Formula	Space group	Case	experimental value	Functional	Remark	net magnetic moment μ [μ_B/atom]
D022 Pd3V	I4/mmm, tetragonal	-	-	GGA-PBEsol	-	0.09
ZrRuMnAl	F-43m	+1.6% uniaxial strain along [001], other dimensions held	-	GGA-PBEsol	-	0.50
VMnCo4Ga2	R-3m	-1.5% biaxial strain in the (0001) plane	-	r2SCAN meta-GGA	-	0.81
BaSrCaFeS6	P42/mmc	-	-	r2SCAN meta-GGA	-	0.37
SnMn2	P-62m, hexagonal	FM	SnMn2 (P63/mmc): saturation moment per atom = 0.9 μB	MGGAC	-	2.36
Al4Co5Ti	P4/mmm, tetragonal	-	-	WC	-	0.00
A-type cerium(III) oxide	-	(11-20) in-plane biaxial strain of -1.5%	-	GGA-PBEsol	-	0.40
NiMnCoFe3	P4mm, tetragonal	(001) in-plane biaxial strain of -1.6%	-	rMS-RPBEl	-	1.92
KOsBr6	R-3m	at 1 GPa	-	HSE06 hybrid DFT	-	0.38
Ga2Ru4MnMg	P4/mmm, tetragonal	-	-	DFT-LDA	-	0.26
AlFeOsTi	F-43m, cubic	(001) in-plane biaxial strain of +3.6%	-	OFR2	-	0.22
Al2Ru2Ce2C	C2/m, monoclinic	-	-	HSEsol	-	0.29
Al7Ni2Co3Pt2	P2/m, monoclinic	-	-	PBEsol+SOC	-	0.12
TiCsSe2	C2/c, monoclinic	-	-	WC	-	0.25
UNTe	P4/nmm	-	-	DFT-LDA	doubtful: it relaxed to a cell whose proportions differ from the given one's by over 8%	0.32
Ni4Pd	C2/m, monoclinic	-	-	r2SCAN meta-GGA	-	0.67
CrGa2TeO8	Cmmm, orthorhombic	-	-	LDA (VWN)	-	0.17
InPd4Mn2P	R-3m, rhombohedral	-	-	GGA-PBEsol	-	1.02
CoK2Te2	Ibam, orthorhombic	FM	-	HSE06 hybrid DFT	-	0.60
Co7Ti	Fm-3m, cubic	(001) in-plane biaxial strain of -1.5%	-	DFT-LDA	-	0.95
vanadium(III) fluoride	Pm-3m, cubic	parallel spin alignment	-	GGA-PBEsol	-	0.50
manganese aluminum	Pm-3m, cubic	(001) in-plane biaxial strain of +1.6%	-	GGA-PBEsol	-	0.93
NiAg2CuO4	P2/m	-0.5% biaxial strain in the (001) plane	-	r2SCAN meta-GGA	-	0.33
VBaI4	P2/m, monoclinic	120° magnetic spiral	-	HSE06+D3(BJ)	-	0.00
Ca2YRuO6	C2/m	on the lattice of Ca2ScRuO6	-	r2SCAN meta-GGA	-	0.30
Co2Pt	P-3m1	-	-	rMS-RPBEl	-	1.30
CuMnYP2	I-4m2, tetragonal	-	-	MS1	not the ground state	0.40
Au3Cu5Co2Fe2	Cm, monoclinic	-	-	r2SCAN meta-GGA	-	0.83
CuCl2	-	sheet, -1.2% uniaxial strain in its plane, at right angles to a shortest lattice vector	-	GGA-PBEsol	-	0.32
V2FeS4	C2/m, monoclinic	-	-	r2SCAN meta-GGA	-	0.60
Co4Ir2MoW	Amm2, orthorhombic	+1% (001) biaxial strain, out-of-plane dimension fixed	-	r2SCAN meta-GGA	-	0.44
Cu7Nb6	R-3m, rhombohedral	fixed Nb6Pt7 cell	-	GGA-PBEsol	-	0.08